Simulation summary

crystal & space group & system & functional & remark & result \\
\hline
Na3NbO4 & I-43m & window: 700 1400 & DFT (r2SCAN) & - & Raman shift of the strongest line from 700 to 1400 cm⁻¹ 784 1/cm; Raman efficiency of the most intense line between 700 and 1400 cm⁻¹ 119.9 10⁻⁹ per cm and steradian; combined scattering efficiency of all Raman peaks from 700 to 1400 cm⁻¹ (longitudinal optical phonons omitted) 136.0 10⁻⁹ per cm and steradian; Raman area ratio A_peak/A_total (strongest peak within 700–1400 cm⁻¹ over full spectrum) 24 %; highest zone-centre vibrational wavenumber excluding the longitudinal-optical (LO) shift 784 1/cm \\
monoclinic ZnSeO3 & P2_1/c, #14 & window: 700 1400 & DFT-PBEsol & - & Raman shift of the strongest line from 700 to 1400 cm⁻¹ 798 1/cm; Raman efficiency of the most intense line between 700 and 1400 cm⁻¹ 689.8 10⁻⁹ per cm and steradian; combined scattering efficiency of all Raman peaks from 700 to 1400 cm⁻¹ (longitudinal optical phonons omitted) 761.8 10⁻⁹ per cm and steradian; Raman area ratio A_peak/A_total (strongest peak within 700–1400 cm⁻¹ over full spectrum) 44 %; highest zone-centre vibrational wavenumber excluding the longitudinal-optical (LO) shift 807 1/cm \\
rhombohedral NbAlCa2O6 & R-3, #148 & window: 700 1400 & DFT-PBEsol & - & Raman shift of the strongest line from 700 to 1400 cm⁻¹ 832 1/cm; Raman efficiency of the most intense line between 700 and 1400 cm⁻¹ 366.8 10⁻⁹ per cm and steradian; combined scattering efficiency of all Raman peaks from 700 to 1400 cm⁻¹ (longitudinal optical phonons omitted) 366.8 10⁻⁹ per cm and steradian; Raman area ratio A_peak/A_total (strongest peak within 700–1400 cm⁻¹ over full spectrum) 41 %; highest zone-centre vibrational wavenumber excluding the longitudinal-optical (LO) shift 832 1/cm \\
YAlSeO6 & P312 & window: 700 1400 & DFT (r2SCAN) & - & Raman shift of the strongest line from 700 to 1400 cm⁻¹ 746 1/cm; Raman efficiency of the most intense line between 700 and 1400 cm⁻¹ 277.7 10⁻⁹ per cm and steradian; combined scattering efficiency of all Raman peaks from 700 to 1400 cm⁻¹ (longitudinal optical phonons omitted) 328.7 10⁻⁹ per cm and steradian; integrated intensity of the dominant Raman line in the 700 to 1400 cm⁻¹ window normalised to the sum over all lines above 50 cm⁻¹ (LO lines excluded) 47 %; highest zone-centre vibrational wavenumber excluding the longitudinal-optical (LO) shift 746 1/cm \\
orthorhombic YNaSiO4 & Pnma, #62 & - & DFT (r2SCAN) & with a line 95% as strong at 901 cm⁻¹ & Raman shift of the strongest line from 700 to 1400 cm⁻¹ 839 1/cm \\
trigonal ZrSe2O6 & P-3, #147 & window: 700 1400 & DFT (r2SCAN) & - & Raman shift of the strongest line from 700 to 1400 cm⁻¹ 714 1/cm; Raman efficiency of the most intense line between 700 and 1400 cm⁻¹ 623.3 10⁻⁹ per cm and steradian; combined scattering efficiency of all Raman peaks from 700 to 1400 cm⁻¹ (longitudinal optical phonons omitted) 736.4 10⁻⁹ per cm and steradian; integrated intensity of the dominant Raman line in the 700 to 1400 cm⁻¹ window normalised to the sum over all lines above 50 cm⁻¹ (LO lines excluded) 41 %; highest zone-centre vibrational wavenumber excluding the longitudinal-optical (LO) shift 943 1/cm \\
monazite-type BiAsO4 & - & window: 700 1400 & DFT (r2SCAN) & - & Raman shift of the strongest line from 700 to 1400 cm⁻¹ 838 1/cm; Raman efficiency of the most intense line between 700 and 1400 cm⁻¹ 258.4 10⁻⁹ per cm and steradian; combined scattering efficiency of all Raman peaks from 700 to 1400 cm⁻¹ (longitudinal optical phonons omitted) 482.4 10⁻⁹ per cm and steradian; Raman area ratio A_peak/A_total (strongest peak within 700–1400 cm⁻¹ over full spectrum) 18 %; highest zone-centre vibrational wavenumber excluding the longitudinal-optical (LO) shift 845 1/cm \\